crystal  system  functional  remark  activation energy for molecular desorption from the Arrhenius equation at 250 °C [eV]  common logarithm of k_des in s⁻¹ for the molecularly adsorbed species leaving intact at 150 °C  common logarithm of k_des in s⁻¹ for the molecularly adsorbed species leaving intact at 250 °C  common logarithm of k_des in s⁻¹ for the molecularly adsorbed species leaving intact at 350 °C  common logarithm of k_des in s⁻¹ for the molecularly adsorbed species leaving intact at 450 °C
methylated a-SiO2 slab modeling SiOCH, bearing 2.8 Si-CH3 groups and 1.4 OH groups per nm²  phenylphosphonic acid adsorbed, simulation cell cross-section 1.45 nm²  transition-state theory on ωB97M-V//r2SCAN+rVV10  not checked against measurements; one patch of a glass that a learned potential made; the slab may have a lower form  1.38  2.8  6.0  8.1  9.6